Calculated properties

* clean GaN(10-10), surface Ga atom (bonded to 3 N, and to F of the adsorbate; 0.1 Å below the adsorbate-free surface's top heavy atom; Ga-N 1.89 to 1.94 Å, Ga-adsorbate F 1.92 Å) beside intact adsorbed SiF4, adsorption density 1.01 nm⁻²: r²SCAN ΔSCF on r²SCAN+rVV10 geometries (remark: its lab check passed, but had no case like this; partly dissociated, with a bond stretched by over 18%) Ga 2p3/2 chemical shift referenced to the substrate's own Ga 2p3/2 line 1.12 eV, initial-state term of ΔEB(Ga 2p3/2) relative to the substrate line 0.73 eV, Ga 2p3/2 XPS shift due to final-state effects, measured from the substrate's own peak 0.39 eV
* clean (010) surface of β-Ga2O3, surface Ga atom (bonded to 4 O; 0.5 Å below the adsorbate-free surface's top heavy atom) beside reacted BCl3 (split into BCl2 (on Ga and O) and Cl (on Ga)), adsorption density 0.73 nm⁻²: r²SCAN ΔSCF on r²SCAN+rVV10 geometries (remark: its lab check passed, but had no case like this; the surface is metastable, as it has a lower form; other products may be lower) Ga 2p3/2 chemical shift referenced to the substrate's own Ga 2p3/2 line 0.88 eV, initial-state term of ΔEB(Ga 2p3/2) relative to the substrate line 0.95 eV, Ga 2p3/2 XPS shift due to final-state effects, measured from the substrate's own peak -0.07 eV
* a-InGaZnO4 (6.9 OH/nm²), surface Ga atom (bonded to 3 O, and to O of the adsorbate; 1.5 Å below the adsorbate-free surface's top heavy atom) beside the adsorbed product of the step O-SnBr3* + H2O → O-SnBr2(OH)* + HBr (earlier: SnBr4 binds at O-H and loses Br as HBr), adsorption density 0.86 nm⁻²: PBEsol ΔSCF on r²SCAN+rVV10 geometries (remark: its lab check passed, but had no case like this; one small patch, and a learned potential made the glass; the surface is metastable, as it has a lower form; the product may have lower forms) Ga 2p3/2 chemical shift referenced to the substrate's own Ga 2p3/2 line 0.76 eV